{"compound": "amorphous In-Ga-Zn-O (In:Ga:Zn = 3:2:1)", "system": "In atom (neighbours O at 2.15, 2.19, 2.21 and 2.24 Å; nearest metal Ga at 3.12 Å; 2.0 Å from the defect) with the most spin in its sphere at an O vacancy holding one H (charge 0; as H on metal; the missing O was bonded to 1 In, 1 Ga and 1 Zn; nearest metals Ga at 1.9 Å, In at 2.0 Å, Zn at 2.3 Å, In at 2.8 Å and Ga at 3.0 Å)", "method": "HSE06 on r2SCAN geometries", "remark": "a learned potential made the glass; it may ionize in a larger cell; this form is never the stable one in HSE06", "local s spin magnetization inside the PAW sphere [electrons]": 0.174, "p-projected spin density integrated over the atomic PAW sphere [electrons]": 0.074, "local d spin magnetization in the PAW sphere [electrons]": 0.005}